Computed values

| compound | symmetry | functional | result |
|---|---|---|---|
| ordered Mg0.5Zn1.5Cu | P6/mmm | DFT-r2SCAN | density of states within about 0.2 eV of the Fermi energy 0.258 states/eV per atom; ħω_p (directional average) 6.810 eV; basal-plane Drude plasma energy ħω_p 6.134 eV; Drude plasma energy ħω_p along the c axis 7.992 eV; orientationally averaged ρλ figure of merit 11.36 10⁻¹⁶ Ω m²; in-plane ρλ product 13.29 10⁻¹⁶ Ω m² |
| AuPbSnBr7 | P1 | PET-MAD-S 1.6 (machine-learned potential) | arithmetic mean of the Voigt and Reuss shear moduli 7.92 GPa; aggregate Young's modulus Y (VRH) 20.01 GPa; ν (Hill average) 0.264; speed of sound (longitudinal, polycrystalline) 2.103 km/s; aggregate shear-wave velocity V_S 1.192 km/s; Debye temperature derived from elastic moduli 124.0 K |